Calculated properties

the gas-phase reaction BH2(OtBu) → BH2 + OtBu
functional: a collision-limit estimate on PBE0-D3(BJ)
remark: not checked against measurements
upper bound on log10(k∞/s⁻¹) at 200 °C: -43.9
upper bound on log10(k∞/s⁻¹) at 300 °C: -32.9
upper bound on log10(k∞/s⁻¹) at 400 °C: -25.2

missing O atom with 2 H atoms added, near the boundary of amorphous Al2O3 on amorphous InGaZnO4, 0.4 angstroms inside the Al2O3 (amorphous) from interface 2
functional: HISS
remark: one site in one model; includes a wider rearrangement of the stack; an unsure charge correction; a lower structure may be missing; the passivant doesn't stay bonded at the defect; not checked against measurements
energy required to remove 2 H as free atoms, with EF at the VBM of amorphous InGaZnO4: 11.92 eV
energy required to remove 2 H as free atoms, with EF at the mid-gap of amorphous InGaZnO4: 8.37 eV

gas-phase reaction SiI(CH3)3 → Si(CH3)3 + I
functional: rev-vdW-DF2//PBE0-D3(BJ)
remark: not checked against measurements
enthalpy of reaction at 298 K: 326.3 kJ mol⁻¹

polar orthorhombic Hf0.5Zr0.5O2 (space group Pca2_1) with 6.25% of the cations replaced by Nb and 3.12% of the anions replaced by N, fully relaxed at zero stress, one Hf15Zr15Nb2O62N2 special quasirandom structure, uniform switching path that exchanges the polar and spacer layers
functional: PBEsol
remark: not checked against measurements; another path to the same state is lower
polarization switching barrier: 88.2 meV per formula unit

baddeleyite-type hafnium(IV) oxide, Cu-on-Hf substitution (Cu_Hf), total magnetization (μB): 2 for q = -1, 1 for q = -2, metastable minimum for q = -1
functional: DD-r²SCAN
remark: such barriers missed their lab check, and real ones can be far lower
Marcus barrier for conduction-band electron capture by the -1 charge state: 2.12 eV

reaction Ru(C6H6)(tmm)* → Ru(CH2C(CH)CH2)(C6H6)* + H* on Ru(0001), tmm: trimethylenemethane
functional: rev-vdW-DF2
C–H distance in the transition state, breaking bond: 1.51 Å
ν_imag of the transition state (magnitude, slab frozen): 796 cm⁻¹
q_Bader(ads) at the TS: -0.12 e
zero-point energy correction to the forward activation energy: -0.16 eV

TaC (Fm-3m), Cu on C's site
functional: r2SCAN
q_Bader(Cu): -1.08 e
local magnetic moment on Cu: 0.0 μ_B
relaxation volume: 8.5 Å3
nearest Cu–Ta separation: 2.41 Å

BaAl2Ge2 (#139), crystal structure from r2SCAN
functional: r2SCAN
average Fermi velocity: 5.22 ×10⁵ m/s